Compound & Symmetry & Case & Method & Remark & Result \\
\hline
Ti$_{9}$ZnIn$_{2}$ & P4/mmm & neutral V$_{\mathrm{Ti}}$ defect (site 3 of 4), cell size N$_{atoms}$ = 24 & DFT-PBEsol & - & mean density of states in a window of roughly ±0.4 eV centred on E$_{F}$ 1.246 states/eV per atom \\
ordered Hf$_{0.2}$Zr$_{0.8}$Se$_{1.4}$Te$_{0.6}$ & P3m1 & neutral V$_{\mathrm{Se}}$ defect (site 2 of 7), cell size N$_{atoms}$ = 45 & HSE03 & - & mean density of states in a window of roughly ±0.4 eV centred on E$_{F}$ 0.277 states/eV per atom \\
MgAlGaHfO$_{6}$ & R3 & - & r2SCAN0 & - & calculated band gap 7.72 eV \\
ordered Sc$_{2}$PSe$_{0.5}$S$_{0.5}$ & C2/c & - & r2SCAN+rVV10 & doubtful: it includes the strain energy of another functional's geometry & E$_{f}$ -1.96 eV per atom \\
CoCuAl$_{2}$ & Fm$\bar{3}$m & neutral V$_{\mathrm{Co}}$ defect, cell size N$_{atoms}$ = 32 & DFT (r2SCAN) & - & average outward relaxation of the first-neighbor shell around the defect 0.009 Å; largest host-atom relaxation distance 0.022 Å \\
Mg$_{3}$PdAu & Cmcm & (001) facet, 9.4 Å thick film & hybrid DFT (HSE06) & - & mean density of states in a window of roughly ±0.2 eV centred on E$_{F}$ 0.274 states/eV per atom \\
Nb$_{5}$V$_{3}$C$_{3}$N$_{5}$ & P3m1 & Hf$_{\mathrm{Nb}}$ defect (site 1 of 5), with 5% hafnium & hybrid DFT (HSE06) & doubtful: the cell isn't fully relaxed & mean density of states in a window of roughly ±0.4 eV centred on E$_{F}$ 0.381 states/eV per atom \\
IrPd3As8 & R-3 & P substituting for As (next to 1 As and 3 Pd), 1 in 16 & N12 & doubtful: it includes the strain energy of another functional's geometry & energy of substitution 0.02 eV \\